tetragonal LiAg2SbS4 (No. 82) / DFT-LDA / energy of formation: -0.4 eV/atom
tetragonal Ti3Mo2 (No. 139) / r²SCAN / energy of formation: 0.0 eV/atom
tetragonal Rb2ZrClI4Br (No. 107) / HSE / energy of formation: -1.6 eV/atom
triclinic Mo8CrW (No. 2) / RPA@r²SCAN / energy of formation: 0.0 eV/atom
cubic BaSrZnAg (No. 216) / r²SCAN / energy of formation: -0.2 eV/atom
trigonal MoVRuC (No. 164) / r²SCAN / energy of formation: -0.2 eV/atom
hexagonal molybdenum phosphide (No. 187) / MS2 / energy of formation: -0.6 eV/atom
K2YO6Cl (Fm-3m) / vdW-DF-cx / energy of formation: -1.3 eV/atom
ZrTaMoSi6 (P2) / SCAN+rVV10 (remark: doubtful: it includes the strain energy of another functional's geometry) / energy of formation: -0.4 eV/atom
monoclinic Be2HgZnS4 (No. 8) / SevenNet-l3i5 (machine-learned potential) / energy of formation: -0.7 eV/atom
orthorhombic In3BAs3Sb (No. 25) / r²SCAN+D4 (remark: doubtful: it includes the strain energy of another functional's geometry) / energy of formation: 0.0 eV/atom
orthorhombic RbK2F3 (No. 71) / GGA-PBEsol / energy of formation: -2.6 eV/atom
cubic Tl3NbSe4 (No. 217) / HSE / energy of formation: -0.7 eV/atom
orthorhombic Sr2IrRuFe2Pb4 (No. 21) / DFT-LDA (remark: doubtful: it includes the strain energy of another functional's geometry) / energy of formation: 0.2 eV/atom
Sb2Te3 (Pnma) / PET-OMat-S+D3(BJ) (machine-learned potential) / energy of formation: -0.1 eV/atom; vs lab value: Sb2Te3 (rhombohedral, R-3m): formation enthalpy = -56.5 kJ/mol (298 K)
tetragonal MgY2Cu (No. 99) / LAK / energy of formation: 0.0 eV/atom